Sc4BiTe2Se (P2/m, no. 10) was studied in DFT (r2SCAN), where its density of states at the Fermi energy including spin-orbit interaction equals 0.58 per eV per atom.